one-shot HSE06 on r2SCAN+rVV10 orbitals and geometries gives a substrate-free HfO2 film 8 cation layers thick, cut parallel to the (001) plane of the antipolar Pbca crystal (10.0 x 5.2 x 5.0 Å reference cell for hkl, uncovered surfaces) (remark: not checked against measurements; the k-mesh can miss a band edge) an electron affinity (from the bulk band edge, mean of both faces) of 2.46 eV.
one-shot HSE06 on r2SCAN+rVV10 orbitals and geometries gives an M-phase (P21/c) Hf0.5Zr0.5O2 (-101) film with 12 layers of metal ions and vacuum on both sides (bare, with alternating planes of hafnium and zirconium) (remark: not checked against measurements; the k-mesh can miss a band edge) an electron affinity (from the bulk band edge, mean of both faces) of 2.17 eV.
HSE06 on r2SCAN+rVV10 geometries predicts that a free-standing (011) slab of polar orthorhombic (Pca21) ZrO2 with 4 cation layers (c-axis polarization, per 38 Å² cell: 1 extra F⁻ on the positive side, 1 F in place of O on the negative side) (remark: not checked against measurements; the k-mesh can miss a band edge) has an electron affinity (from the bulk band edge, polarization's positive face) of 3.75 eV and an electron affinity (from the bulk band edge, polarization's negative face) of 1.83 eV.